Calculated properties

According to HISS, H_i in amorphous InGaZnO4 generated with a cooling rate of 270 K/ps (mean over sites, Fermi level at the conduction band minimum, against ½H2) (remark: a learned potential made the glass; not checked against measurements) has a defect formation energy E^f[X^q] for q = +1 of -0.36 eV and an E_f (q = -1, hydride only at q = -1) of 0.54 eV.
According to optB88-vdW//rev-vdW-DF2, Mo(HN(CH3)2)(N(CH3)2)N adsorbed on Mo/N-terminated β-Mo2N(001) (remark: the same calculation in rev-vdW-DF2 missed its lab check) has a reaction energy to form it from solid molybdenum and gaseous CH4, NH3 and H2 of 1.59 eV.
At the r²SCAN+rVV10//rev-vdW-DF2 level, CH3CH2C(ads) on NiSi2(111) with Si termination (remark: the same calculation in rev-vdW-DF2 missed its lab check) shows a ΔE_form (ref. CH4(g) and H2(g)) of 3.48 eV.
At the r²SCAN+rVV10//rev-vdW-DF2 level, tmm adsorbed on Ru(0001) (tmm: trimethylenemethane) (remark: the same calculation in rev-vdW-DF2 missed its lab check) shows a ΔE_form (ref. CH4(g) and H2(g)) of 2.30 eV.
At the r²SCAN+rVV10//rev-vdW-DF2 level, OH* on O-precovered Mo(110), 6.2 O nm⁻² (1.12 nm² cell) (remark: the same calculation in rev-vdW-DF2 missed its lab check on clean surfaces) shows a ΔE_form (ref. H2O(g) and H2(g)) of -1.47 eV and a shift in adsorption energy vs. the clean surface (positive if weaker) of 0.09 eV.
According to rev-vdW-DF2, Co(NO) on the Co/Si-terminated CoSi(100) surface at an initial Si adatom coverage of 15.4 nm⁻² (1.17 nm² cell) (remark: this method missed its lab check on clean surfaces; the surface itself rearranges) has a reaction energy to form it from solid cobalt and gaseous NH3, H2O and H2 of 1.14 eV and a shift in adsorption energy vs. the clean surface (positive if weaker) of -1.09 eV.
At the optB88-vdW//rev-vdW-DF2 level, Al(CH3CH(CH2)CH3) on the Al/Co-terminated CoAl(110) surface (remark: the same calculation in rev-vdW-DF2 missed its lab check) shows a formation energy relative to Al(s), CH4(g) and H2(g) of 0.75 eV.
At the HSE06 level, hydrogen interstitial near the interface of nitrided SiO2 on polar 4H-SiC surfaces (1.2 Å into the amorphous SiO2 from interface 2, the C face, (000-1), of 4H-SiC against nitrided SiO2, bonded to 1 N at charge +1, bonded to 1 C at charge -1, Fermi level at the VBM of 4H-SiC, against H2 molecules) (remark: one site in one model; its depth differs with its charge; not checked against measurements) shows an E^f (q = +1) of -1.54 eV.
According to RPBE//rev-vdW-DF2, ring-closed CCCHCHCH adsorbed on the silicon-terminated (110) face of Mo3Si (remark: the same calculation in rev-vdW-DF2 missed its lab check) has a ΔE_form (ref. CH4(g) and H2(g)) of 7.17 eV.
According to rev-vdW-DF2, Hf(HN(CH3)2)(N(CH3)2)2(NH2) adsorbed on Hf/N-terminated HfN(100) (remark: this method missed its lab check; the program warned about an electronic state) has a reaction energy to form it from solid hafnium and gaseous CH4, NH3 and H2 of 0.56 eV.
According to r²SCAN+rVV10//rev-vdW-DF2, CH2CHCH2 adsorbed on Al/Ni-terminated NiAl(110) (remark: the same calculation in rev-vdW-DF2 missed its lab check) has a ΔE_form (ref. CH4(g) and H2(g)) of 3.13 eV.
At the HSE06 (relaxed in HSE06) level, N on O's site in amorphous In-Ga-Zn oxide (In:Ga:Zn = 2:1:3) (at an O site originally bonded to Zn at 1.88 Å, Zn at 1.92 Å, In at 2.04 Å, Fermi level at the conduction band minimum, against ½N2 and ½O2) (remark: a learned potential made the glass; not checked against measurements, and a related check on crystals missed; one site in one model; includes a lasting rearrangement of the glass) shows a defect formation energy E^f[X^q] for q = +1 of 4.34 eV.